orthorhombic nickel monogermanide (space group Pnma), (010) facet, thickness t = 6.9 Å by GGA-PBE → surface energy 1.40 J/m²